formula	symmetry	method	result
Zr2Ni3PtSi4 (zirconium nickel platinum silicide)	P-4m2	DFT-r2SCAN	unscreened plasma energy of the conduction electrons 3.43 eV; lowest unscreened intraband plasma energy over electric-field directions 2.52 eV; first (lowest) plasmon energy 19.63 eV; fraction of incident sunlight absorbed by an opaque specimen 48 %; daylight transmission at 10 nm thickness 20 %; hyperbolic bandwidth 0.00 eV
La2Pd2Te (lanthanum palladium telluride)	P4/mbm	r2SCAN+rVV10	unscreened plasma energy of the conduction electrons 3.00 eV; lowest unscreened intraband plasma energy over electric-field directions 2.72 eV; first (lowest) plasmon energy 11.76 eV; fraction of incident sunlight absorbed by an opaque specimen 49 %; daylight transmission at 10 nm thickness 34 %; hyperbolic bandwidth 0.00 eV
Rh5Zn2Al	I4/mmm	DFT-r2SCAN	unscreened plasma energy of the conduction electrons 4.43 eV; lowest unscreened intraband plasma energy over electric-field directions 3.81 eV; localised surface plasmon Q factor (−ε_1/ε_2) for 633 nm light 0.49; fraction of incident sunlight absorbed by an opaque specimen 32 %; daylight transmission at 10 nm thickness 16 %; hyperbolic bandwidth 0.00 eV
ordered Ba0.5Ca0.5AuAl	P-3m1	DFT-r2SCAN	unscreened plasma energy of the conduction electrons 4.42 eV; lowest unscreened intraband plasma energy over electric-field directions 1.47 eV; first (lowest) plasmon energy 3.22 eV; transparency window width above the plasmon energy 0.00 eV; localised surface plasmon Q factor (−ε_1/ε_2) for 633 nm light 0.57; fraction of incident sunlight absorbed by an opaque specimen 37 %
Pd-Cu-Zn compound Pd2Cu3Zn3	Pmmm	DFT-r2SCAN	unscreened plasma energy of the conduction electrons 6.75 eV; lowest unscreened intraband plasma energy over electric-field directions 5.64 eV; localised surface plasmon Q factor (−ε_1/ε_2) for 633 nm light 0.94; fraction of incident sunlight absorbed by an opaque specimen 27 %; daylight transmission at 10 nm thickness 36 %; hyperbolic bandwidth 0.00 eV
La-Pt-Zn-Ga compound LaPtZnGa2	Imm2	DFT-r2SCAN	unscreened plasma energy of the conduction electrons 5.07 eV; lowest unscreened intraband plasma energy over electric-field directions 4.59 eV; first (lowest) plasmon energy 13.59 eV; localised surface plasmon Q factor (−ε_1/ε_2) for 633 nm light 0.59; fraction of incident sunlight absorbed by an opaque specimen 37 %; daylight transmission at 10 nm thickness 30 %
Sc-Rh-Ir-Al compound Sc2RhIrAl4	Amm2	DFT-r2SCAN	unscreened plasma energy of the conduction electrons 4.37 eV; lowest unscreened intraband plasma energy over electric-field directions 4.15 eV; first (lowest) plasmon energy 17.06 eV; localised surface plasmon Q factor (−ε_1/ε_2) for 633 nm light 0.21; fraction of incident sunlight absorbed by an opaque specimen 41 %; daylight transmission at 10 nm thickness 30 %
La2Co2Si	C2/c	DFT-r2SCAN	unscreened plasma energy of the conduction electrons 1.51 eV; lowest unscreened intraband plasma energy over electric-field directions 1.26 eV; first (lowest) plasmon energy 13.28 eV; fraction of incident sunlight absorbed by an opaque specimen 41 %; daylight transmission at 10 nm thickness 16 %; hyperbolic bandwidth 0.00 eV
Ce2PS	I41/amd	DFT-r2SCAN	unscreened plasma energy of the conduction electrons 3.51 eV; lowest unscreened intraband plasma energy over electric-field directions 3.20 eV; first (lowest) plasmon energy 11.61 eV; fraction of incident sunlight absorbed by an opaque specimen 62 %; daylight transmission at 10 nm thickness 61 %; hyperbolic bandwidth 0.00 eV
LaCu3Si (lanthanum copper silicide)	I4mm	DFT-r2SCAN	unscreened plasma energy of the conduction electrons 4.55 eV; lowest unscreened intraband plasma energy over electric-field directions 4.39 eV; first (lowest) plasmon energy 13.51 eV; localised surface plasmon Q factor (−ε_1/ε_2) for 633 nm light 0.50; fraction of incident sunlight absorbed by an opaque specimen 40 %; daylight transmission at 10 nm thickness 31 %
W-Ru compound WRu3	P63/mmc	DFT-r2SCAN	unscreened plasma energy of the conduction electrons 5.67 eV; lowest unscreened intraband plasma energy over electric-field directions 4.97 eV; first (lowest) plasmon energy 11.16 eV; fraction of incident sunlight absorbed by an opaque specimen 34 %; daylight transmission at 10 nm thickness 10 %; hyperbolic bandwidth 0.00 eV
La-Pt-In compound LaPt2In5	Immm	DFT-r2SCAN	unscreened plasma energy of the conduction electrons 4.58 eV; lowest unscreened intraband plasma energy over electric-field directions 3.84 eV; first (lowest) plasmon energy 12.41 eV; localised surface plasmon Q factor (−ε_1/ε_2) for 633 nm light 0.17; fraction of incident sunlight absorbed by an opaque specimen 38 %; daylight transmission at 10 nm thickness 18 %
Rh4CuAl5	P4/mmm	DFT-r2SCAN	unscreened plasma energy of the conduction electrons 4.57 eV; first (lowest) plasmon energy 19.74 eV; localised surface plasmon Q factor (−ε_1/ε_2) for 633 nm light 0.29; fraction of incident sunlight absorbed by an opaque specimen 42 %; daylight transmission at 10 nm thickness 30 %; hyperbolic bandwidth 0.00 eV
ordered Sr0.5Ca0.5Ag5	Pmmm	DFT-r2SCAN	unscreened plasma energy of the conduction electrons 6.37 eV; lowest unscreened intraband plasma energy over electric-field directions 5.40 eV; first (lowest) plasmon energy 3.36 eV; transparency window width above the plasmon energy 0.00 eV; localised surface plasmon Q factor (−ε_1/ε_2) for 633 nm light 2.6; fraction of incident sunlight absorbed by an opaque specimen 20 %
V-W-Al compound V6W5Al	Cmmm	DFT-r2SCAN	unscreened plasma energy of the conduction electrons 3.80 eV; lowest unscreened intraband plasma energy over electric-field directions 3.16 eV; first (lowest) plasmon energy 23.26 eV; localised surface plasmon Q factor (−ε_1/ε_2) for 633 nm light 0.08; fraction of incident sunlight absorbed by an opaque specimen 36 %; daylight transmission at 10 nm thickness 19 %
TaNb4Se2S2	C2/m	DFT-r2SCAN	unscreened plasma energy of the conduction electrons 3.25 eV; lowest unscreened intraband plasma energy over electric-field directions 2.76 eV; first (lowest) plasmon energy 22.01 eV; fraction of incident sunlight absorbed by an opaque specimen 44 %; daylight transmission at 10 nm thickness 24 %; hyperbolic bandwidth 0.00 eV
SmCoIn5	P4/mmm	DFT-r2SCAN	unscreened plasma energy of the conduction electrons 4.37 eV; lowest unscreened intraband plasma energy over electric-field directions 3.41 eV; first (lowest) plasmon energy 12.52 eV; fraction of incident sunlight absorbed by an opaque specimen 40 %; daylight transmission at 10 nm thickness 12 %; hyperbolic bandwidth 0.00 eV
Mg-Cu-Zn compound Mg3Cu7Zn2	R-3m	DFT-r2SCAN	unscreened plasma energy of the conduction electrons 6.88 eV; lowest unscreened intraband plasma energy over electric-field directions 6.21 eV; first (lowest) plasmon energy 11.33 eV; localised surface plasmon Q factor (−ε_1/ε_2) for 633 nm light 1.8; fraction of incident sunlight absorbed by an opaque specimen 19 %; daylight transmission at 10 nm thickness 36 %
YCu2Sb2	Cmcm	DFT-r2SCAN	unscreened plasma energy of the conduction electrons 4.27 eV; lowest unscreened intraband plasma energy over electric-field directions 1.74 eV; first (lowest) plasmon energy 15.05 eV; fraction of incident sunlight absorbed by an opaque specimen 43 %; daylight transmission at 10 nm thickness 24 %; hyperbolic bandwidth 0.00 eV
Zr3Rh2Si3 (zirconium rhodium silicide)	Cmcm	DFT-r2SCAN	unscreened plasma energy of the conduction electrons 3.03 eV; lowest unscreened intraband plasma energy over electric-field directions 2.97 eV; first (lowest) plasmon energy 18.77 eV; fraction of incident sunlight absorbed by an opaque specimen 49 %; daylight transmission at 10 nm thickness 26 %; hyperbolic bandwidth 0.00 eV
NiPd2Te4	C2/m	DFT-r2SCAN	unscreened plasma energy of the conduction electrons 4.41 eV; lowest unscreened intraband plasma energy over electric-field directions 3.89 eV; first (lowest) plasmon energy 17.78 eV; localised surface plasmon Q factor (−ε_1/ε_2) for 633 nm light 0.78; fraction of incident sunlight absorbed by an opaque specimen 29 %; daylight transmission at 10 nm thickness 29 %
Ti-Pd-Ag compound TiPd5Ag2	I4/mmm	DFT-r2SCAN	unscreened plasma energy of the conduction electrons 3.15 eV; lowest unscreened intraband plasma energy over electric-field directions 2.99 eV; first (lowest) plasmon energy 8.07 eV; localised surface plasmon Q factor (−ε_1/ε_2) for 633 nm light 0.10; fraction of incident sunlight absorbed by an opaque specimen 35 %; daylight transmission at 10 nm thickness 13 %
CeOsSi3 (cerium osmium silicide)	I4mm	DFT-r2SCAN	unscreened plasma energy of the conduction electrons 2.36 eV; first (lowest) plasmon energy 17.21 eV; fraction of incident sunlight absorbed by an opaque specimen 46 %; daylight transmission at 10 nm thickness 22 %; hyperbolic bandwidth 0.00 eV; mean imaginary part of the interband dielectric function from 800 to 2500 nm 31
Hf2Pt9Sb	P4/mmm	DFT-r2SCAN	unscreened plasma energy of the conduction electrons 2.20 eV; lowest unscreened intraband plasma energy over electric-field directions 1.39 eV; first (lowest) plasmon energy 13.54 eV; fraction of incident sunlight absorbed by an opaque specimen 45 %; daylight transmission at 10 nm thickness 13 %; hyperbolic bandwidth 0.00 eV
Ba-Ag-Sn compound BaAg2Sn2	I4/mmm	DFT-r2SCAN	unscreened plasma energy of the conduction electrons 6.01 eV; lowest unscreened intraband plasma energy over electric-field directions 3.89 eV; first (lowest) plasmon energy 10.45 eV; localised surface plasmon Q factor (−ε_1/ε_2) for 633 nm light 0.97; fraction of incident sunlight absorbed by an opaque specimen 33 %; daylight transmission at 10 nm thickness 46 %
Y2RuIr3Ge4 (yttrium ruthenium iridium germanide)	P-4m2	DFT-r2SCAN	unscreened plasma energy of the conduction electrons 4.06 eV; lowest unscreened intraband plasma energy over electric-field directions 2.21 eV; first (lowest) plasmon energy 18.98 eV; fraction of incident sunlight absorbed by an opaque specimen 44 %; daylight transmission at 10 nm thickness 28 %; hyperbolic bandwidth 0.00 eV
Ti6Pb2O (titanium lead oxide)	P-3m1	DFT-r2SCAN	unscreened plasma energy of the conduction electrons 2.15 eV; lowest unscreened intraband plasma energy over electric-field directions 1.76 eV; first (lowest) plasmon energy 16.14 eV; fraction of incident sunlight absorbed by an opaque specimen 46 %; daylight transmission at 10 nm thickness 28 %; hyperbolic bandwidth 0.00 eV
Sc3AsS2	P-3m1	DFT-r2SCAN	unscreened plasma energy of the conduction electrons 5.01 eV; lowest unscreened intraband plasma energy over electric-field directions 4.62 eV; first (lowest) plasmon energy 18.87 eV; fraction of incident sunlight absorbed by an opaque specimen 48 %; daylight transmission at 10 nm thickness 59 %; hyperbolic bandwidth 0.00 eV
Sr-Ni-Zn compound Sr4NiZn3	Pmm2	DFT-r2SCAN	unscreened plasma energy of the conduction electrons 3.53 eV; lowest unscreened intraband plasma energy over electric-field directions 2.30 eV; first (lowest) plasmon energy 9.69 eV; localised surface plasmon Q factor (−ε_1/ε_2) for 633 nm light 0.86; fraction of incident sunlight absorbed by an opaque specimen 34 %; daylight transmission at 10 nm thickness 43 %
Co-Ru-Ir compound Co2RuIr	I-4m2	DFT-r2SCAN	unscreened plasma energy of the conduction electrons 5.59 eV; lowest unscreened intraband plasma energy over electric-field directions 5.25 eV; localised surface plasmon Q factor (−ε_1/ε_2) for 633 nm light 0.08; fraction of incident sunlight absorbed by an opaque specimen 30 %; daylight transmission at 10 nm thickness 9 %; hyperbolic bandwidth 0.00 eV
Ca7In3N2 (calcium indium nitride)	Cmmm	DFT-r2SCAN	unscreened plasma energy of the conduction electrons 3.26 eV; lowest unscreened intraband plasma energy over electric-field directions 2.39 eV; first (lowest) plasmon energy 10.74 eV; fraction of incident sunlight absorbed by an opaque specimen 59 %; daylight transmission at 10 nm thickness 37 %; hyperbolic bandwidth 0.19 eV
Pt-Cu-Zn compound Pt2CuZn8	Immm	DFT-r2SCAN	unscreened plasma energy of the conduction electrons 6.46 eV; lowest unscreened intraband plasma energy over electric-field directions 5.85 eV; first (lowest) plasmon energy 13.85 eV; localised surface plasmon Q factor (−ε_1/ε_2) for 633 nm light 0.80; fraction of incident sunlight absorbed by an opaque specimen 28 %; daylight transmission at 10 nm thickness 28 %